DFT results

DFT (PBEsol) gives ordered Sn0.5Ge0.5O2 (F-43m) a lowest optical phonon frequency at Γ (imaginary shown as negative) of -136.4 cm-1.
vdW-DF2 predicts that B2NP (P-6m2) has a lowest optical phonon frequency at Γ (imaginary shown as negative) of -237.1 cm-1.
PET-OMAD-S (machine-learned potential) predicts that ordered Mg0.5Cd0.5F2 (Cmmm) ((010)-plane biaxial strain: +3%) has a lowest optical phonon frequency at Γ (imaginary shown as negative) of 80.95 cm-1.
DFT (PBEsol) gives Na2FCl (R-3m) a lowest optical phonon frequency at Γ (imaginary shown as negative) of 129.4 cm-1 and an average ε∞ of 2.319.
DFT-LDA predicts that hexagonal NiTe ((0001)-plane biaxial strain: -1%) has a lowest optical phonon frequency at Γ (imaginary shown as negative) of 113.7 cm-1.
DFT-LDA predicts that AlInO3 (R3c) (-3% uniaxial deformation along [11-20]) has a lowest optical phonon frequency at Γ (imaginary shown as negative) of 150.9 cm-1.
PET-OMat-S (machine-learned potential) predicts that PtRu2NiSi4 (Pm) has a lowest optical phonon frequency at Γ (imaginary shown as negative) of 106.1 cm-1.
MACE-MPA-0 (machine-learned potential) predicts that YTiAl2O6 (R3) has a lowest optical phonon frequency at Γ (imaginary shown as negative) of 154.7 cm-1.